crystal	system	functional	remark	core-level Hf 4f7/2 binding energy (from the vacuum level of the adsorbate-free surface, calibrated to one measured line) [eV]
a-HfO₂ (6.7 F/nm²)	surface Hf atom (bonded to 5 O and F, and to F of the adsorbate; 3.2 Å below the adsorbate-free surface's top heavy atom) beside reacted HF (split into F (on Hf) and H (on O)), 0.84 nm⁻² coverage	HSE06 ΔSCF on r²SCAN+rVV10 geometries	its lab check passed, but had no case like this; one small patch, and a learned potential made the glass; the surface is metastable, as it has a lower form; its calibration, in a metal, may not carry over; other products may be lower; less sure for a transition metal in a compound	22.41